First-principles data

crystal	symmetry	theory	result	experimental value
LaHfO	P-3	DFT (r2SCAN)	calculated density 9.61 g/cm^3; formation energy ΔE_cp relative to the most competing phases 59 meV/atom; cohesive energy per atom 6.36 eV/atom; density of states at the Fermi level 0.56 per eV per atom	-
Na3TbHfO5	P2/c	DFT (r2SCAN)	calculated density 6.28 g/cm^3; formation energy ΔE_cp relative to the most competing phases 16 meV/atom	-
intermetallic FeGa2	I4/mmm	DFT (r2SCAN)	calculated density 8.06 g/cm^3; cohesive energy per atom 3.40 eV/atom; density of states at the Fermi level 0.049 per eV per atom	-
iron fluoride (FeF3)	P63/m	r2SCAN+U	calculated density 3.51 g/cm^3; formation energy ΔE_cp relative to the most competing phases 78 meV/atom	FeF3 (D0_12, R-3c): density 3.52 g/cm³